Computed values

According to DD-r2SCAN, the Sc-Ta pair (Sc(Zr)–Ta(Zr)) in monoclinic zirconia (space group P21/c) (lowest formation energy configuration for each q) (remark: not checked against measurements) has a relaxation volume in charge state 0 of -4.5 Å3, a biaxial strain coefficient of the formation energy, (001) plane, tensile strain positive, charge state q = 0 of 97 meV/% and a ∂E_form/∂ε for [100] uniaxial loading with free lateral relaxation, tensile strain positive, charge 0 of 24 meV/%.